Computed values

compound  space group  method  N(E$_{F}$) [per eV per atom]
La$_{3}$Si$_{4}$  Immm, no. 71  r2SCAN meta-GGA  0.53
Zn$_{2}$Co  Cmcm, no. 63  r2SCAN meta-GGA  0.24
Nb6C5  P3112  r2SCAN meta-GGA  0.32
Ba2Rh2SnSi  P4mm  r²SCAN+rVV10  0.39
Ga$_{2}$PtNiLa  P4/nmm, no. 129  r2SCAN meta-GGA  0.57
AgMgSc$_{2}$  Fm$\bar{3}$m, no. 225  r2SCAN meta-GGA  0.82
AlIn$_{2}$Au$_{4}$Ba  R$\bar{3}$m, no. 166  r2SCAN meta-GGA  0.31
SnGaInLa  Pmmm, no. 47  r2SCAN meta-GGA  0.45
GaLi$_{2}$Rb$_{3}$F$_{9}$  P$\bar{3}$m1, no. 164  r2SCAN meta-GGA  0.23
GaZn$_{6}$  R$\bar{3}$, no. 148  r2SCAN meta-GGA  0.23
MgInB$_{2}$O$_{6}$  R$\bar{3}$, no. 148  r2SCAN meta-GGA  0.31
Zn$_{6}$Co$_{6}$Y  Immm, no. 71  r2SCAN meta-GGA  0.30